{"compound": "Nb2CN", "space_group": "R-3m", "system": "+0.75% biaxial strain in the (10-10) plane", "method": "PET-OMat-S (machine-learned potential)", "strain energy per atom [meV atom⁻¹]": 2.052, "average of the two in-plane principal stresses (tension taken as positive) [GPa]": 3.832}
{"compound": "Ga8Se5S3", "space_group": "Cm", "system": "biaxially strained by -3.6% in the (100) plane, cell otherwise fixed", "method": "r2SCAN+D3(BJ)", "remark": "doubtful", "strain energy per atom [meV atom⁻¹]": 29.73}
{"compound": "Sn3SiGe5C9", "space_group": "P31m", "system": "+2% biaxial strain in the (0001) plane, other dimensions held", "method": "DFT-PBEsol", "remark": "doubtful", "strain energy per atom [meV atom⁻¹]": 12.76}
{"compound": "NbTa5IrPt", "space_group": "Pmm2", "system": "+2% biaxial strain in the (100) plane", "method": "PET-MAD-S 1.6 (machine-learned potential)", "strain energy per atom [meV atom⁻¹]": 14.20, "average of the two in-plane principal stresses (tension taken as positive) [GPa]": 6.510}